[r2SCAN+DMFT at 600 K with a fixed double counting] cubic TiW3Fe4 in No. 229, double counting: fixed, bands: r2scan, kelvin: 600: magnetic ions' share of the states at the poorer edge of the gap by DMFT, taken as 0 if there is no gap or a wide band sets it = 0.00 %
[r²SCAN] cubic RbAu in No. 218: formation energy = -0.32 eV per atom
[r²SCAN] tetragonal Sr5GeAs2 in No. 139: density = 3.44 g/cm³, energy above competing phases = 305 meV/atom, cohesive energy = 3.10 eV/atom, states at Fermi level = 0.98 per eV per atom
[GGA-PBEsol] rhombohedral Y2Fe3Ru in No. 166: largest atomic moment = 1.93 μB, magnetisation = 0.65 T, size of the spin polarisation at Fermi level = 4 %, lead of parallel spins over the best other order = 45 meV per magnetic atom
[r²SCAN] monoclinic EuNi3N3 in No. 15: formation energy = -0.22 eV per atom
[r²SCAN] tetragonal BaNiC in No. 95: volume = 23.4 Å³ per atom
[r²SCAN] cubic VIrBe2 in No. 225: largest atomic moment = 1.66 μB, magnetisation = 0.00 T, size of the spin polarisation at Fermi level = 0.00 %, lead of parallel spins over the best other order = -36.9 meV per magnetic atom
[r2SCAN+rVV10] monoclinic MgSc2S4 in No. 12, NM calculation: density = 2.83 g/cm³, cohesive energy = 5.28 eV/atom